First-principles data

| crystal | system | method | remark | result |
|---|---|---|---|---|
| β-Si3N4(0001) with 6.0 NH2 and 6.0 NH per nm² | etch step (*N)TiF3 + HCl(g) → *NH + TiClF3(g) (HCl breaking the last Ti-N back bond; once the site has reacted with 2 HF; Ti in place of the reacting Si atom; the site also has a dative bond to *NH; the site also has a dative bond to *NH2), 1.50 nm² cell | r²SCAN+rVV10 | the reference surface relaxed to a lower form | change in zero-point energy from the separated reactants to the transition state 0.01 eV; change in zero-point energy from isolated reactants to isolated products 0.08 eV |
| a-InZnO (In:Zn = 2:1) | O atom (neighbours Zn at 1.96 Å (which has 4 O), Zn at 2.01 Å (5 O), In at 2.09 Å (5 O), In at 2.52 Å (6 O)), sample 2, generated by quenching, no defect introduced, smeared by 1 eV, energy axis anchored to the peak position measured for ZnO | LAK with a full core hole on r²SCAN geometries | not checked against measurements; a learned potential made the glass | cross-section at the top of the only O K-edge NEXAFS peak 1.08 Mb |
| gas-phase dissociative electron attachment e⁻ + TeH(NHtBu) → Te(NHtBu) + H⁻ | - | B2GP-PLYP-D3(BJ)//ωB97X-D3(BJ) | not checked against measurements | thermochemical threshold E<sub>th</sub>(0 K) 1.92 eV |
| gaseous In(SH)2 | name: bis(sulfanyl)indium | binary-encounter-Bethe (BEB) theory on Hartree-Fock orbitals with an ωB97M-V threshold | this method missed its lab check | peak total electron-impact ionisation cross-section 12.2 Å² |